DFT results

Within r²SCAN, K2TeCl4 (I4/mmm) is found to have an average volume per atom of 31.3 Å^3/atom.